DFT results

r2SCAN meta-GGA run on BP5 (Amm2, no. 38) finished: magnetization M = 0.00 μB per atom
r²SCAN+rVV10 run on LiLaS2 (R-3m, no. 166) finished: ρ_calc = 3.81 g/cm^3, energy relative to competing phases = 68 meV atom⁻¹, atomization energy per atom = 5.09 eV atom⁻¹
HSE06 hybrid DFT run on Na2TiO3 (Imm2, no. 44) finished: magnetization M = 0.00 μB per atom
r2SCAN meta-GGA run on Cs2SbO2(AsO4) (P21/m, no. 11), temperature: 300 finished: fractional four-phonon contribution to the inverse lifetime of heat-carrying phonons at 300 K from Boltzmann transport theory at the r2SCAN level = 24 %, phonon mean free path at 50% cumulative lattice thermal conductivity at 300 K (BTE, r2SCAN) = 5.4 nm
r²SCAN+rVV10 run on TlSr2BiS4 (Cmmm) finished: average volume per atom = 26.9 Å³/atom
r²SCAN+U, averaged at 300 K run on PbNi3O6 (R3) finished: average hole effective mass = 3.70 m_e
HSE06 hybrid DFT run on CuAlSi2As4 (I-42m, no. 121) finished: calculated Eg^dir = 0.90 eV
HSE06 hybrid DFT run on LaLuSe3 (Cmcm, no. 63) finished: calculated bandgap = 1.11 eV